ordered GeS0.5Se1.5 [#5] (+1.2% isotropic strain within the (001) plane) was studied in DFT (PBEsol), where its orientationally averaged effective hole mass (harmonic average) equals 0.459 m_e, its strain energy equals 0.805 meV/atom and its mean in-plane normal stress in the tension-positive convention equals 0.453 GPa.

Within DFT (PBEsol), NaLiAsPN4 [#82] (remark: doubtful) is found to have an orientationally averaged effective hole mass (harmonic average) of 1.361 m_e.

Within LAK, HfMn [#187] (remark: not the ground state) is found to have a calculated energy band gap of 0.00 eV.

B20 RhSn (ε_[110] = +0.5%, uniaxial) was studied in DFT (PBEsol), where its strain energy equals 0.184 meV/atom and its tension-positive uniaxial stress equals 0.649 GPa.